Computed values

| Crystal | Case | Method | Result |
|---|---|---|---|
| C<sub>2</sub>H<sub>2</sub> adsorbate on the clean (111) surface of iridium | intact molecule, surface coverage 0.98 nm^-2 | vdW-DF2 | shortest C_ads–Ir_surf bond distance 2.06 angstrom |
| Ir(acac)3 adsorbed on Al/Ir-terminated IrAl(110) | acac: acetylacetonate | rev-vdW-DF2 | smallest bond length between C of the adsorbate and Ir of the surface 2.16 angstrom; smallest bond length between O of the adsorbate and Al of the surface 1.86 angstrom; max. C-C bond length (adsorbate) 1.53 angstrom; d<sub>max</sub>(Ir-O) within the adsorbate 2.07 angstrom; d<sub>max</sub>(C-O) within the adsorbate 1.47 angstrom |